zircon-type HfSiO4, pair made of substitutional La on the Hf site and substitutional La on the Hf site, charge 0, spin 1, about C1 symmetry, nucleus: La with 8 O at 2.27 to 2.52 Å, part of the defect, 6.05 Å from the atom with the most spin by PBEsol on HSE06 geometries (remark: the defect's images may have set the spin's place) => net spin on the atom (in its Voronoi cell) 0.018 electrons
HfO2 [Pca21], C on O's site next to C on O's site, charge -1, spin 1/2, on the O site with 4 Hf at a mean 2.18 Å and the O site with 4 Hf at a mean 2.18 Å, about C1 symmetry, nucleus: Hf with 6 O at 2.05 to 2.42 Å and 1 C at 2.52 Å, 2.52 Å from the atom with the most spin by HSE06 (remark: the electron may be partly the host's own) => net spin on the atom (in its Voronoi cell) 0.056 electrons, net s spin on the atom (in its PAW sphere) 0.002 electrons, net p spin on the atom (in its PAW sphere) 0.004 electrons, net d spin on the atom (in its PAW sphere) 0.040 electrons
zinc-blende SiGe [F-43m], P on Ge's site next to P on Si's site, an ordered alloy, charge +1, spin 1/2, about C3v symmetry, nucleus: P with 3 Ge at 2.38 Å and 1 P at 2.68 Å, part of the defect and with the most spin by DD-PBE0 on HSE06 geometries => net spin on the atom (in its Voronoi cell) 0.281 electrons
gallium nitride GaN, W at an interstitial site, charge +1, spin 1/2, about Cs symmetry, nucleus: Ga with 4 N at 1.89 to 1.98 Å and 1 W at 2.71 Å, 2.71 Å from the atom with the most spin by DD-PBE0 on HSE06 geometries => net spin on the atom (in its Voronoi cell) 0.019 electrons
Si, pair made of a substitutional Au impurity and a substitutional In impurity, charge 0, spin 1, about C3v symmetry, nucleus: Au with 3 Si at 2.40 to 2.41 Å and 1 In at 2.75 Å, part of the defect and with the most spin by r2SCAN on HSE06 geometries (remark: the ground state is unsure) => net spin on the atom (in its Voronoi cell) 0.282 electrons
monoclinic ZrO2, pair made of substitutional Cl on the O site and substitutional Y on the Zr site, charge -1, spin 1/2, on the O site with 3 Zr at a mean 2.09 Å, about C1 symmetry, nucleus: Cl with 2 Zr at 2.44 to 2.46 Å, 3 O at 2.62 to 2.75 Å and 1 Y at 2.67 Å, part of the defect, 2.46 Å from the atom with the most spin by HSE06 => net spin on the atom (in its Voronoi cell) 0.014 electrons, net p spin on the atom (in its PAW sphere) -0.003 electrons, net d spin on the atom (in its PAW sphere) 0.004 electrons
gallium phosphide GaP, pair made of substitutional N on the P site and a vacant Ga site, charge -2, spin 1/2, about C1 symmetry, nucleus: P with 3 Ga at 2.33 to 2.37 Å, 3.44 Å from the atom with the most spin by DD-PBE0 on HSE06 geometries => net spin on the atom (in its Voronoi cell) 0.259 electrons
zinc-blende GaAs [F-43m], Sn on Ga's site next to a vacancy of Ga, charge -1, spin 1/2, about C1 symmetry, nucleus: Ga with 4 As at 2.45 to 2.48 Å, 2.45 Å from the atom with the most spin by PBEsol on HSE06 geometries (remark: probably depends on the cell's size; sensitive to the k-mesh) => net spin on the atom (in its Voronoi cell) 0.011 electrons